## Al₂In₂N₃P (P3m1)
rMS-RPBEl results
heat of formation: -0.28 eV atom⁻¹